First-principles data

Sn16In31NbS16 [#3] by r2SCAN+rVV10 => energy of formation -0.26 eV per atom
OsPbO3 [#227] by r2SCAN+rVV10 => energy of formation -1.17 eV per atom
Hf2Sc3Si4 [#62] by DFT-r2SCAN => energy of formation -0.81 eV per atom
Zn2SrO3 [#71] by r2SCAN+rVV10 => energy of formation -2.12 eV per atom
Ba12Sr4PtTi15O48 [Cm] by r2SCANh => energy of formation -3.33 eV per atom
CrNiTe4 [#10] by r2SCAN+rVV10 => energy of formation -0.29 eV per atom
La2O2Te [#139] by DFT-r2SCAN => energy of formation -3.30 eV per atom
AgGe2Te3 [#71] by r2SCAN+rVV10 => energy of formation -0.04 eV per atom
LaHfN2 [R-3m] by DFT-r2SCAN => energy of formation -1.79 eV per atom
Ca3Cu2Pb2P4 [P-3m1] by vdW-DF3-opt2 => energy of formation -0.75 eV per atom
VMgBiO5 [#14] by r2SCAN+U => energy of formation -2.33 eV per atom
Mg3Au6In [P21/m] by DFT-PBEsol => energy of formation -0.43 eV per atom